[PBE+U] Bi₂MnO₆V in C2/c: largest atomic spin magnetic moment = 3.940 μB
[AM05] BiBr₂N₂V in Amm2: largest atomic spin magnetic moment = 1.181 μB